Computed values

| compound | system | functional | remark | Zn 2p3/2 core ionization energy (relative to the vacuum level of the surface with no adsorbate, calibrated using one experimental peak) [eV] |
|---|---|---|---|---|
| hydroxylated (0001) surface of wurtzite ZnO with 5.6 bridging OH groups per nm² | surface Zn atom (bonded to 3 O, and to O of the adsorbate; 1.5 Å below the adsorbate-free surface's top heavy atom) beside the adsorbed product of the step O-ZnMe* + H2O → O-Zn(OH)* + CH4 (earlier: ZnMe2 binds at O-H and loses Me as CH4), coverage 0.92 per nm² | PBEsol ΔSCF on r2SCAN+rVV10 geometries | its lab check passed, but had no case like this; the slab has an unscreened polarization field; the slab's own field lowers the top's lines by roughly 0.2 eV against the substrate's; its calibration, in a metal, may not carry over; the product may have lower forms | 1024.10 |